According to PBEsol on r2SCAN+rVV10 geometries, BaTiO3 (perovskite, 8 f.u.) with 1 In-for-Ti and 1 Nb-for-Ti substitutions (zero-stress geometry with Cm symmetry, lowest-energy atomic arrangement found, axes chosen so that a_pc ≤ b_pc ≤ c_pc) (remark: not checked against measurements) has an average Born effective charge of Nb along the a axis of 7.88 e, a mean niobium dynamical effective charge along the b axis of 7.88 e, an average Born effective charge of Nb along the c axis of 6.61 e, an average Born effective charge of In along the a axis of 4.23 e, a mean indium dynamical effective charge along the b axis of 4.23 e and an average Born effective charge of In along the c axis of 4.25 e.